Compound, Space group, Case, experiment, Method, Remark, Highest zone-center phonon frequency [cm-1]
Cu2GaAlOSe3, P1, on the lattice of Cu2InAlOSe3, -, SevenNet-0 (machine-learned potential), without LO-TO splitting, 741
AlGa3S4, C2, -, -, DFT-PBEsol, without LO-TO splitting, 426
hcp Lu, -, +3% biaxial strain in the (11-20) plane, -, BLYP, without LO-TO splitting, 96
FrBe2BO3F2, R32, -1% biaxial strain in the (0001) plane, -, DFT (r2SCAN), without LO-TO splitting, 1320
Cd2SnO4, Pbam, -, -, DFT (r2SCAN), without LO-TO splitting, 611
K2CdPbO4, P2/m, -, -, hybrid DFT (HSE06), without LO-TO splitting, 498
MnGaGe, P4/nmm, -1.6% uniaxial strain along [100], -, hybrid DFT (HSE06), doubtful; without LO-TO splitting, 243
BaCdSn, Imm2, -, -, DFT-PBEsol, without LO-TO splitting, 134
GeAs2Te4, R-3m, "-3.6% uniaxial strain along [1-100], other dimensions held", -, DFT (LDA), without LO-TO splitting, 205
La2Hf2O7, Fd-3m, on the lattice of Lu2Hf2O7, "unstrained La2Hf2O7 (pyrochlore, Fd-3m): highest zone-centre phonon = 755 cm⁻¹ (powder, highest Raman-active mode, F2g, Raman spectroscopy)", DFT (r2SCAN), without LO-TO splitting, 860
ordered SrZn0.5Cd1.5PbSi, C2, -, -, DFT-PBEsol, without LO-TO splitting, 261
Rb2ZnGeS4, I-42m, -, -, PET-OMAD-S (machine-learned potential), without LO-TO splitting, 381
chalcopyrite ZnSiN2, -, +2.4% biaxial strain in the (001) plane, -, DFT-PBEsol, without LO-TO splitting, 861
Heusler VFe2Ga, -, -, -, MACE-MPA-0 (machine-learned potential), without LO-TO splitting, 257
SrSn4Se5, Immm, -2% uniaxial strain along [010], -, PET-OMAD-S (machine-learned potential), without LO-TO splitting, 205
BaAlBO3F2, P63/m, -, -, DFT (r2SCAN), without LO-TO splitting, 1290